Calculated properties

| Crystal | Symmetry | Case | Functional | Result | measured |
|---|---|---|---|---|---|
| Na2HfO3 (sodium hafnium oxide) | #12 | - | DFT-r2SCAN | theoretical density 6.17 g/cm³; energy relative to the most stable decomposition products -100 meV/atom; atomization energy per atom 5.69 eV atom⁻¹ | - |
| HfZr15O32 | I-42m | - | DFT-r2SCAN | theoretical density 6.31 g/cm³; energy relative to the most stable decomposition products 28 meV/atom; atomization energy per atom 7.52 eV atom⁻¹ | - |
| K3AsS3 | #198 | - | DFT-r2SCAN | theoretical density 2.31 g/cm³; energy relative to the most stable decomposition products -59 meV/atom; atomization energy per atom 3.16 eV atom⁻¹ | - |
| AgCd2AlTe4 (silver cadmium aluminum telluride) | #121 | - | r2SCAN+rVV10 | theoretical density 5.57 g/cm³; energy relative to the most stable decomposition products 1 meV/atom; atomization energy per atom 2.89 eV atom⁻¹ | - |
| In2Ga4O9 (indium gallium oxide) | #12 | - | DFT-r2SCAN | theoretical density 6.17 g/cm³; energy relative to the most stable decomposition products 9 meV/atom; atomization energy per atom 4.78 eV atom⁻¹ | - |
| CdIn4Sb4Se | #8 | - | r2SCAN+rVV10 | theoretical density 5.65 g/cm³; energy relative to the most stable decomposition products 24 meV/atom; atomization energy per atom 2.86 eV atom⁻¹ | - |
| Sc2HfN3 | Immm | - | DFT-r2SCAN | theoretical density 7.53 g/cm³; energy relative to the most stable decomposition products -3 meV/atom; atomization energy per atom 6.96 eV atom⁻¹; total DOS at the Fermi energy 0.18 per eV per atom | - |
| BiCu7O12 (bismuth copper oxide) | #204 | - | DFT-r2SCAN | theoretical density 7.30 g/cm³; energy relative to the most stable decomposition products 29 meV/atom; atomization energy per atom 3.87 eV atom⁻¹ | - |
| Li2In2SiSe6 | Cc | - | r2SCAN+rVV10 | theoretical density 4.47 g/cm³; energy relative to the most stable decomposition products -10 meV/atom; atomization energy per atom 3.57 eV atom⁻¹ | density 4.489 g/cm³ (monoclinic, from X-ray cell) |
| Zn2SnSe4 (zinc tin selenide) | #82 | - | DFT-r2SCAN | theoretical density 5.23 g/cm³; energy relative to the most stable decomposition products 22 meV/atom; atomization energy per atom 2.98 eV atom⁻¹ | - |
| Y2Nb2C3 (yttrium niobium carbide) | #166 | - | DFT-r2SCAN | theoretical density 6.19 g/cm³; energy relative to the most stable decomposition products 40 meV/atom; atomization energy per atom 6.82 eV atom⁻¹; total DOS at the Fermi energy 0.35 per eV per atom | - |
| Ce-Ru-Sn compound CeRuSn | #12 | - | DFT-r2SCAN | theoretical density 8.71 g/cm³; energy relative to the most stable decomposition products -143 meV/atom; atomization energy per atom 5.21 eV atom⁻¹; total DOS at the Fermi energy 0.60 per eV per atom | - |
| Zr3CBi | #63 | - | r2SCAN+rVV10 | theoretical density 8.51 g/cm³; energy relative to the most stable decomposition products -43 meV/atom; atomization energy per atom 6.38 eV atom⁻¹; total DOS at the Fermi energy 0.45 per eV per atom | - |
| Mn5B6 (manganese boride) | #65 | - | DFT-PBEsol | theoretical density 6.54 g/cm³; energy relative to the most stable decomposition products 28 meV/atom; total DOS at the Fermi energy 0.49 per eV per atom | - |
| rock-salt ZrN | Fm-3m | no spin | DFT-r2SCAN | theoretical density 7.25 g/cm³; atomization energy per atom 7.18 eV atom⁻¹; total DOS at the Fermi energy 0.325 per eV per atom | ZrN (Fm-3m): cohesive energy 335 kcal/mol, or 7.26 eV per atom; ZrN (fcc, Fm-3m): density 7.09 g/cm³ |
| FeIn3Ti2O10 | P21 | - | r2SCAN+U | theoretical density 5.96 g/cm³; energy relative to the most stable decomposition products 11 meV/atom | - |
| Mg-Pd compound MgPd | #123 | nonmagnetic calculation | DFT-r2SCAN | theoretical density 6.93 g/cm³; atomization energy per atom 3.62 eV atom⁻¹; total DOS at the Fermi energy 0.323 per eV per atom | - |
| rocksaline MgMoN2 | - | - | DFT-r2SCAN | theoretical density 6.15 g/cm³; atomization energy per atom 4.92 eV atom⁻¹; total DOS at the Fermi energy 0.337 per eV per atom | - |
| Ba3ZnO4 (barium zinc oxide) | #62 | - | r2SCAN+rVV10 | theoretical density 6.44 g/cm³; energy relative to the most stable decomposition products 80 meV/atom; atomization energy per atom 4.99 eV atom⁻¹ | - |
| CaGd7Ni8O16 (calcium gadolinium nickel oxide) | #2 | - | DFT-HSE06 | theoretical density 6.03 g/cm³; energy relative to the most stable decomposition products 131 meV/atom | - |
| PbLa2Te4 (lead lanthanum telluride) | #122 | - | r2SCAN+rVV10 | theoretical density 7.18 g/cm³; energy relative to the most stable decomposition products 32 meV/atom; atomization energy per atom 4.51 eV atom⁻¹ | - |
| CdZnSe2 | P-4m2 | - | r2SCAN+rVV10 | theoretical density 5.52 g/cm³; energy relative to the most stable decomposition products 14 meV/atom; atomization energy per atom 2.87 eV atom⁻¹ | - |
| alpha-Cu2As2O7 | - | - | DFT-r2SCAN | theoretical density 4.67 g/cm³; energy relative to the most stable decomposition products 2 meV/atom; atomization energy per atom 4.15 eV atom⁻¹ | Cu2As2O7 (monoclinic): density 4.67 g/cm³ |
| AgBi8Ga16S31 (silver bismuth gallium sulfide) | #1 | - | DFT-r2SCAN | theoretical density 4.64 g/cm³; energy relative to the most stable decomposition products 44 meV/atom; atomization energy per atom 3.48 eV atom⁻¹ | - |